First-principles data

## 1T-hafnium disulphide [P-3m1, No. 164], La at the Hf position
HSE results
remark: this charge state isn't settled
distance from the La atom to its nearest neighbour, S (charge +3): 2.67 Å
displacement of the La atom from the lattice site (charge +3): 2.42 Å
distance from the La atom to its nearest neighbour, S (charge -1): 2.70 Å
displacement of the La atom from the lattice site (charge -1): 0.61 Å

## 2H-MoS2 [P63/mmc], La on Mo's site
r2SCAN+rVV10 results
distance from the La atom to its nearest neighbour, S (charge 0): 2.68 Å
displacement of the La atom from the lattice site (charge 0): 0.01 Å
distance from the La atom to its nearest neighbour, S (charge -2): 2.68 Å
displacement of the La atom from the lattice site (charge -2): 0.02 Å
distance from the La atom to its nearest neighbour, S (charge -3): 2.67 Å
displacement of the La atom from the lattice site (charge -3): 0.03 Å